Formula & System & Functional & Remark & Result \\
\hline
α-cristobalite SiO$_2$(101) with 4.9 Q³ silanols/nm² & O atom (in C3H9AlNO; bonded to C and Al; accepting an H bond from O) of the adsorbed product of the step O-AlMe(OiPr)* + NH3 → O-Al(NH2)(OiPr)* + CH4 (earlier: AlMe2(OiPr) monomer binds at O-H and loses Me as CH4), coverage 0.61 × 10¹⁴ cm⁻² & r²SCAN+rVV10 & the product may have lower forms & O-C bond distance 1.42 angstrom; O-Al bond distance 1.72 angstrom; H···A hydrogen-bond length (accepted from O) 1.78 angstrom; height along the surface normal, measured from the adsorbate-free slab's topmost heavy atom 1.4 angstrom \\
bare Mo(110) slab & O atom (bonded to C and Si) of intact adsorbed Si(OEt)4, coverage 0.89 × 10¹⁴ cm⁻² & r²SCAN+rVV10 & partly dissociated, with a bond stretched by over 18% & O-C bond distance 1.43 angstrom; O-Si bond distance 1.66 angstrom; height along the surface normal, measured from the adsorbate-free slab's topmost heavy atom 3.8 angstrom \\